DFT results

Q: What does HSE06 give for a W atom occupying a Ta lattice site in magnesium tantalate (MgTa<sub>2</sub>O<sub>6</sub>) [Pbcn, #60]?
A: The (3-/2-) CTL above the VBM is 5.42 eV and the (3-/2-) CTL below the CBM is 0.33 eV.

Q: What does r2SCAN+rVV10 with HSE06 band edges give for a Cd self-interstitial in Cd<sub>3</sub>BeTe<sub>4</sub> [I-42m, #121] (remark: further charges may be stable)?
A: The number of unpaired electrons (q = +2) is 0.00, the number of unpaired electrons (q = +1) is 1 and the number of unpaired electrons (q = 0) is 0.00.

Task: estimate the r2SCAN result for CaRu<sub>2</sub>As<sub>2</sub>(001) surface [I4/mmm, #139] (outermost layer half a plane of Ca, subsurface As).
Answer: average surface stress (f<sub>xx</sub> + f<sub>yy</sub>)/2 (positive in tension) 1.3 N/m

Q: What does r2SCAN+rVV10 give for Ba<sub>2</sub>BiInS<sub>5</sub>(100) surface [Cmc2<sub>1</sub>, #36] (outermost layer Ba<sub>2</sub>BiInS<sub>5</sub>, subsurface Ba<sub>2</sub>BiInS<sub>5</sub>, from the bulk band edges)?
A: The CBM depth below vacuum is 3.26 eV.

Q: What does r2SCAN give for orthorhombic silver sulfate(010) surface [Fddd, #70] (outermost layer 2 O, subsurface Ag)?
A: The surface energy per unit area is 0.39 J m-2.

Q: What does r2SCAN give for the (001) surface of Ti5In2Sn [I4/mmm] (ending in 2 In over 2 Ti)?
A: The vacuum work function is 4.46 eV.

Task: estimate the r2SCAN with HSE06 band edges result for Pb on Bi's site in BiScO3 [R3c].
Answer: (-/+) CTL above the VBM 1.22 eV and (-/+) CTL below the CBM 3.07 eV

Task: estimate the r2SCAN result for ZrTa<sub>2</sub>C<sub>3</sub>(011) surface [Immm, #71] (outermost layer half a plane of Zr, subsurface C).
Answer: surface energy per unit area 2.82 J m-2

Q: What does r2SCAN+rVV10 with HSE06 band edges give for an Ag monovacancy in AgCuZnSiTe<sub>4</sub> [I-4, #82] (at the chemical potential limit most favorable to the defect)?
A: The E<sub>form</sub> (E<sub>F</sub> at midgap) is -0.14 eV.

Q: What does r2SCAN give for the (21-34) surface of MgHfN2 [R-3m] (ending in MgHfN2 over MgHfN2)?
A: The average surface stress (f<sub>xx</sub> + f<sub>yy</sub>)/2 (positive in tension) is 0.7 N/m.

Q: What does r2SCAN with HSE06 band edges give for a F monovacancy in LiHo<sub>3</sub>Ge<sub>2</sub>O<sub>8</sub>F<sub>2</sub> [C2/c, #15] (at the chemical potential limit most favorable to the defect) (remark: further charges may be stable)?
A: The E<sub>form</sub> (E<sub>F</sub> at midgap) is 0.57 eV.

Task: estimate the r2SCAN+rVV10 result for molybdenum sulfide selenide (MoSeS) [P-6m2, #187].
Answer: shortest Mo–S bond length 2.42 Å and shortest Mo–Se bond length 2.51 Å

Task: estimate the r2SCAN+rVV10 with HSE06 band edges result for Cu vacancy in Cu2ZnGeTe4 [I-4] (site 2a at 0 0 0, in the growth that favours it most).
Answer: formation energy at the VBM for charge state 0 0.28 eV and formation energy at the VBM for charge state -1 0.30 eV

Q: What does r2SCAN give for LaRu<sub>3</sub>B<sub>2</sub>(10-10) surface [P6/mmm, #191] (outermost layer half a plane of LaRu, subsurface B)?
A: The vacuum work function is 2.56 eV.

Task: estimate the r2SCAN+U result for the (110) surface plane of Na<sub>2</sub>VO(P<sub>2</sub>O<sub>7</sub>) [P2<sub>1</sub>/c, #14] (outermost layer O, subsurface O and O, from the bulk band edges).
Answer: CBM depth below vacuum 4.85 eV

Q: What does r2SCAN with HSE06 band edges give for a N atom occupying an O lattice site in Na<sub>3</sub>AgO<sub>2</sub> [Ibam, #72]?
A: The FWHM at room temperature of the luminescence from hole capture by a centre of charge -1 is 0.39 eV.

Q: What does HSE06 give for Sr on Hf's site next to Sr on Hf's site in monoclinic HfO2 [P21/c] (remark: the host may rearrange around Sr_Hf–Sr_Hf(+1); a lower state of Sr_Hf–Sr_Hf(+1) may be missing; the host may rearrange around Sr_Hf(+1); the host may rearrange around Sr_Hf(0))?
A: The pair binding energy for Sr<sub>Hf</sub><sup>×</sup> + Sr<sub>Hf</sub><sup>•</sup> -> (Sr<sub>Hf</sub>–Sr<sub>Hf</sub>)<sup>•</sup> (energy released on pairing) is 1.45 eV.

Q: What does r2SCAN with HSE06 band edges give for a Sb self-interstitial in lanthanum orthoantimonate (LaSbO<sub>4</sub>) [P2<sub>1</sub>/c, #14] (remark: further charges may be stable)?
A: The emission FWHM at room temperature for electron capture in charge state +5 is 0.65 eV.

Q: What does r2SCAN+rVV10 with HSE06 band edges give for a Br atom occupying a Se lattice site in Ca<sub>2</sub>SiSe<sub>4</sub> [Pnma, #62] (Wyck. 4c, x/a = 0.41, y/b = 0.25, z/c = 0.25)?
A: The (0/+) CTL above the VBM is 2.26 eV, the (0/+) CTL below the CBM is 1.19 eV, the (-/0) CTL above the VBM is 2.72 eV and the (-/0) CTL below the CBM is 0.73 eV.

Q: What does r2SCAN+rVV10 give for a random substitutional alloy of Bi<sub>4</sub>Ge<sub>0.7</sub>Sn<sub>0.3</sub>Te<sub>7</sub> [P-3m1, #164]?
A: The mixing energy per atom (ΔE<sub>mix</sub>) is 1.7 meV atom⁻¹, the symmetric Margules parameter W is 0.097 eV per shared site, the crystallographic density D<sub>x</sub> is 7.43 g/cm3 and the deviation from Vegard's law, (V − V<sub>Vegard</sub>)/V<sub>Vegard</sub> is 0.0 %.

Q: What does HSE06 give for an O self-interstitial in Ge<sub>3</sub>Sb<sub>2</sub>O<sub>9</sub> [P6<sub>3</sub>/m, #176] (remark: further charges may be stable)?
A: The (-/0) CTL above the VBM is 1.33 eV, the (-/0) CTL below the CBM is 3.14 eV, the (2-/-) CTL above the VBM is 1.36 eV and the (2-/-) CTL below the CBM is 3.12 eV.

Task: estimate the HSE06 result for a complex of a Sr atom occupying a Zr lattice site and a Si atom occupying a Zr lattice site in monoclinic zirconia [P2<sub>1</sub>/c, #14].
Answer: total magnetic moment in charge state -2 0 μ_B

Q: What does r2SCAN give for LaNiP(10-10) surface [P6<sub>3</sub>/mmc, #194] (outermost layer Ni (out of NiP), subsurface P (out of NiP) and 2 La)?
A: The surface energy per unit area is 1.37 J m-2.

Q: What does r2SCAN give for the (0001) surface of Li2IrSi3 [P63/mmc] (ending in half a plane of Si over Li)?
A: The vacuum work function is 4.73 eV.

Task: estimate the r2SCAN+U result for the (001) surface of Fe2TeO6 [P42/mnm] (ending in FeO2 over TeO2, from the bulk band edges).
Answer: CBM depth below vacuum 4.11 eV

Task: estimate the HSE06 result for Ba<sub>2</sub>SnTe<sub>2</sub>S<sub>2</sub>(100) surface [P2<sub>1</sub>/m, #11] (outermost layer Te, subsurface Te and Sn, from the bulk band edges).
Answer: IP 5.42 eV

Task: estimate the HSE06 result for a complex of a N self-interstitial and a N self-interstitial in wurtzite aluminum nitride [P6<sub>3</sub>mc, #186].
Answer: (2-/-) CTL above the VBM 3.46 eV and (2-/-) CTL below the CBM 2.14 eV

Task: estimate the r2SCAN result for Ta<sub>2</sub>Co<sub>2</sub>AlSb(101) surface [I-42d, #122] (outermost layer half a plane of Co, subsurface TaSb, Co and TaAl).
Answer: average surface stress (f<sub>xx</sub> + f<sub>yy</sub>)/2 (positive in tension) 2.9 N/m

Q: What does r2SCAN+rVV10 give for Rb<sub>2</sub>CuBr<sub>2</sub>Cl<sub>2</sub>(110) surface [Cmce, #64] (outermost layer half a plane of Cl, subsurface half a plane of Br, half a plane of Rb, half a plane of Cu, half a plane of Rb, half a plane of Br, half a plane of Cl and Cl, from the bulk band edges)?
A: The IP is 6.13 eV.

Task: estimate the r2SCAN result for SrGa<sub>2</sub>As<sub>2</sub>(001) surface [P2/m, #10] (outermost layer Ga, subsurface As and Sr, from the bulk band edges).
Answer: IP 3.52 eV

Task: estimate the r2SCAN+rVV10 result for orthorhombic germanium monosulfide(001) surface (outermost layer S, subsurface Ge).
Answer: outward relaxation of surface S atoms relative to the slab center 0.47 Å

Q: What does r2SCAN+rVV10 give for half-Heusler ThRhSb(111) surface (outermost layer Sb, subsurface Rh, from the bulk band edges)?
A: The CBM depth below vacuum is 4.48 eV.